DFT results

intermetallic RuAl [Pm-3m], N at an interstitial site (Nᵢ)
functional: DFT-r2SCAN
remark: not checked against measurements
ΔEf relative to the most stable N site (Ru-rich limit set by E_f = 0 for a native defect): 0.00 eV
ΔEf relative to the most stable N site (Al-rich limit set by E_f = 0 for a native defect): 0.00 eV
formation energy above that of the most favorable N site, for chemical potentials at the middle of their allowed range: 0.00 eV